Simulation summary

When the (01-12) surface of YInO3 (R-3) is calculated with DFT-r2SCAN, the IP is 5.3 eV.
When Ti2MnS6 (C2/m) is calculated with r2SCAN+rVV10, the bulk elastic modulus is 38 GPa.
When GaSbO4 (Cmmm) is calculated with DFT-HSE06, the V/N is 11 Å^3/atom.
We ran r2SCAN+U on Nb2CoMg2O8 (C2/c) and found that its lowest Γ-point optical vibrational wavenumber is 105 cm⁻¹.
We ran r2SCAN+U on TiFeSbO6 (P4_2nm) and found that its bulk elastic modulus is 215 GPa.
We ran DFT-r2SCAN on Sc2SrS4 (Pnma) and found that its bulk elastic modulus is 75 GPa.
When CdZnSn2As4 (I-4) is calculated with r2SCAN+rVV10, the bulk elastic modulus is 61 GPa.
When In2AgSbTe2 (I-4m2) is calculated with QSGW, the computed energy gap is 0.7 eV.
We ran DFT-r2SCAN on the (111) facet of HgLu2O4 (C2/m) and found that its surface formation energy is 0.8 J m-2.
We ran DFT-r2SCAN on CuSrLi (Pnma) and found that its root mean square Fermi velocity is 5.64 10⁵ m/s, its plasma frequency along the a axis is 3.71 eV, its plasma energy along the b direction is 3.83 eV and its plasma frequency along the c axis is 3.33 eV.
When Cu2YO4 (C2/c) is calculated with r2SCAN+U, the mass per unit volume is 6.11 g/cc and the decomposition energy ΔE_d (compound minus competing phases) is -43 meV atom⁻¹.
When Cu2MgSiTe4 (I-42m) is calculated with r2SCAN+rVV10 with independent particles and HSE06's gap, at long wavelengths, the zero-frequency birefringence at the independent-particle level is 0.131 and the zero-frequency IPA refractive index n(0) is 2.94.
We ran r2SCAN+rVV10 on the (11-20) facet of InS (P3m1) (remark: perhaps lowered by a distortion) and found that its surface formation energy is 0.4 J m-2.
When the (201) facet of Sm8Sb3O8 (C2/m) is calculated with DFT-r2SCAN, the vacuum work function is 2.5 eV.
When Y2O4 (C2/m) is calculated with DFT-r2SCAN, the a-axis lattice thermal conductivity at 300 K (r2SCAN, phonon BTE) is 18.05 W/mK, the b-axis lattice thermal conductivity at 300 K from the Boltzmann transport equation with r2SCAN is 18.29 W/mK, the c-axis lattice thermal conductivity at 300 K from the Boltzmann transport equation with r2SCAN is 15.83 W/mK, the MFP below which phonons contribute 50% of κ_lat at 300 K (r²SCAN, BTE) is 42.2 nm, the r2SCAN-BTE orientationally averaged lattice thermal conductivity at 300 K in the isotopically pure limit is 17.49 W/mK and the Γ_4ph/Γ_total of heat-carrying phonons at 300 K (r2SCAN, BTE) is 4.0 %.
We ran Boltzmann equation in r2SCAN on La3N2Se (P-3m1) and found that its coherence fraction κ_C/(κ_P + κ_C) at 300 K from r2SCAN BTE calculations is 3.68 % and its average phonon broadening relative to mode frequency at 300 K from the BTE with the r2SCAN functional is 2.40 %.
When Ba2Sc2O5 (Pbam) is calculated with DFT-r2SCAN, the computed Kane energy E_P of the lowest direct interband transition is 0.01 eV.
We ran rev-vdW-DF2 on PbBa3Cl4F4 (P4mm) and found that its V/N is 22 Å^3/atom.
When the (131) facet of Sc6Se5 (C2/m) is calculated with DFT-r2SCAN, the vacuum work function is 3.1 eV.
When VTi2O4 (Cmmm) is calculated with r2SCAN+U, quasi-harmonic to first order, the r2SCAN+U mean linear CTE at 300 K is 7.4 ppm/K, the mean α_L (r²SCAN+U, 300–1000 K) is 9.1 ppm/K, the average Grüneisen parameter at 300 K (r2SCAN+U) is 1.24 and the αK_T at 300 K from r²SCAN+U is 3.68 MPa/K.
When wolframite TaInO4 is calculated with r2SCANh, the static ε_r is 16.
We ran MPB, on r2SCAN with the gap of HSE06 on Al2SiTe (Pna21) (remark: the shortest wavelength that was tried) and found that its short-wavelength limit of anomalous group-velocity dispersion in a waveguide is 845 nm.
We ran r2SCAN+rVV10, with independent particles on La3Te2S (P-3m1) and found that its extinction coefficient κ of the film at a wavelength of 193 nm is 1.85 and its refractive index n of the film at 193 nm is 2.01.
We ran r2SCAN+U on the (100) facet of Ni3Zn2O8 (C2/m) (non-spin-polarized) and found that its surface formation energy is 0.7 J m-2.
We ran DFT-r2SCAN on BiZr2Sc (P4_2/mmc) (remark: the magnetic order is undecided) and found that its magnetization M is 0.0 Bohr magnetons per atom.
We ran Boltzmann equation in r2SCAN, with Mg's mass set to 65.4 on Be2MgTe3 (Cc) (temperature: 300, mass of: Mg, mass: 65.4) and found that its r2SCAN Boltzmann-transport lattice thermal conductivity κ_lat at 300 K, averaged over x, y and z, with the mass of one element artificially changed is 10.75 W/mK, its lattice thermal conductivity along the most conductive direction at 300 K (BTE, r2SCAN, atomic mass of one element changed) is 11.10 W/mK, its r2SCAN BTE phonon thermal conductivity κ_ph in the direction of poorest heat conduction at 300 K, with one element assigned a different mass is 10.31 W/mK, its lattice thermal conductivity anisotropy κ_max/κ_min at 300 K with one element's mass changed (BTE, r2SCAN) is 1.08, its κ_lat (avg., isotopically pure, 300 K, r2SCAN-BTE, mass of one element modified) is 11.30 W/mK and its mean phonon Γ/ω at 300 K (r2SCAN BTE, atomic mass of one species altered) is 0.67 %.
When Cu3SrSe3 (R-3) is calculated with r2SCAN+rVV10, the bulk elastic modulus is 56 GPa.
We ran DFT-HSE06 on Ba8In8O19 (Cm) and found that its computed energy gap is 2.5 eV.
When Sn4LiSe5 (C2/m) is calculated with r2SCAN+rVV10, the E_form is -0.6 eV per atom.
We ran r2SCAN+rVV10 on orthorhombic SiAs2 and found that its lowest Γ-point optical vibrational wavenumber is 20 cm⁻¹, its highest optical phonon frequency for q → 0 including the nonanalytic term is 445 cm⁻¹ and its out-of-plane ε_0 is 9.09.
We ran r2SCAN+U on TiMgBa2O5 (Ima2) (remark: without LO-TO splitting) and found that its highest-frequency Γ mode without LO–TO splitting is 754 cm⁻¹.
We ran r2SCAN+rVV10 on Ga2Mg2TeS4 (P-3m1) and found that its magnetization M is 0.0 Bohr magnetons per atom.